Simulation summary

[HSE06] PdRb₂Cl₂FBr in Amm2, #38: Γ-point frequency of the computational cell's topmost phonon branch = 418.4 1/cm
[PBEsol] AgAlSnTe3S in P1: Γ-point frequency of the computational cell's topmost phonon branch = 400.8 1/cm, formation energy referenced to the I4̄ phases of AgAlSnTe₄ and AgAlSnS₄ = 11.97 meV per atom, direction-averaged hole mass mh (harmonic mean) = 0.257 m₀
[PBE0] B-V₂O₅: Γ-point frequency of the computational cell's topmost phonon branch = 1025 1/cm
[HSE06] ZnBa₂P₂ in Ibam, #72: Γ-point frequency of the computational cell's topmost phonon branch = 273.1 1/cm
[PET-OMat-S (machine-learned potential)] VW₃ in Fm3̄m, #225: Γ-point frequency of the computational cell's topmost phonon branch = 277.0 1/cm
[r2SCAN] VRb₂F₄ in I4/mmm, #139, -1% biaxial strain in the (001) plane: Γ-point frequency of the computational cell's topmost phonon branch = 531.8 1/cm, highest spin magnetic moment among all atomic sites = 2.394 μB, strain energy per atom = 1.358 meV per atom, average in-plane stress (σxx + σyy)/2 (tensile > 0) = -1.313 GPa
[r2SCAN] GaAlLi₂I₈ in C2, #5: Γ-point frequency of the computational cell's topmost phonon branch = 339.5 1/cm, formation energy referenced to the I4̄ phases of LiGaI₄ and LiAlI₄ = 0.048 meV per atom
[r2SCAN] Bi₂O₂Se in Immm, #71, on the lattice of Bi2O2S: Γ-point frequency of the computational cell's topmost phonon branch = 523.0 1/cm